Simulation summary

Calculations on Cl6InNa2Sc [R3] (uniaxial [1-100] strain of +0.75%) with PBEsol yield a mean strain normal to the load axis of -0.309 %.
With r2SCAN, we obtain for Ti6CrMn5 [Cmmm] (remark: doubtful) a polycrystalline longitudinal sound velocity of 5.097 km s⁻¹, an isotropic aggregate V_S of 3.092 km s⁻¹ and a Debye temperature Θ_D from the average sound velocity of 420.8 K.
With BEEF-vdW, we obtain for Ga2GeO6Zn [P-3m1] a Voigt–Reuss–Hill shear modulus of 35.12 GPa, a Hill-averaged Young's modulus of 88.86 GPa, an elastic constant C11 of 229.3 GPa, an elastic constant C12 of 97.36 GPa, an elastic constant C13 of 16.53 GPa and an elastic constant C33 of 46.12 GPa.
Calculations on BaAl2ZrO6 [R-3] with PBEsol yield a formation energy of -3.16 eV per atom.